First-principles data

| Compound | Case | Functional | Remark | ¹⁷O quadrupolar coupling constant C_Q [MHz] | η (EFG) |
|---|---|---|---|---|---|
| amorphous InGaZnO<sub>4</sub> quenched at 3 K/ps | O atom (bonded to 3 In and 1 Ga; 3.81 Å from the defect) at an O vacancy holding one H (charge -1; as H on metal; the missing O was bonded to 3 In; nearest metals In at 1.6 Å, In at 2.1 Å, In at 2.2 Å, Ga at 2.9 Å and Ga at 3.5 Å) | DFT-r2SCAN | such values missed their lab check; a learned potential made the glass; metals trap two of the electrons, and in HSE06 such forms are almost never as stable as charge +1 | 2.30 | 0.65 |